Calculated properties

According to r²SCAN, W substituting for Al at the Σ5 (310)[001] symmetric tilt grain boundary in IrAl with the CsCl structure (Al-site substitution at the site of greatest compression, GB area per solute 0.85 nm²) (remark: not checked against measurements) has an energy change on moving the solute from a substitutional site in bulk IrAl to the segregation site of -1.51 eV.
According to PBEsol, Si substituting for Al at the metastable form of the coincidence interface of IrAl(110) with O-terminated α-quartz SiO2(0001) (A = 1.27 nm² per solute, coincidence lattice of 10:6 surface meshes, azimuthal rotation 0°, SiO₂ strained by 1.4% and -0.6%) (remark: not checked against measurements; an idealized interface, with no sites tried inside the SiO2; the partner has distorted; the clean interface may be only metastable) has a solute segregation energy to the energetically preferred site from a substitutional site in bulk IrAl (negative if bound) of -1.24 eV.
At the r²SCAN level, Cl substituting for Ir at the coincidence interface of IrAl(110) with Ta-terminated WC-type TaN(0001) (on the most strongly compressed Ir site, 1.14 nm²/solute, 9:16 matched surface cells, rotated 5.9°, TaN strained by -0.4%/-4.2%) (remark: not checked against measurements; an idealized interface, with no sites tried inside the TaN) shows an energy change on moving the solute from a substitutional site in bulk IrAl to the segregation site of -0.12 eV.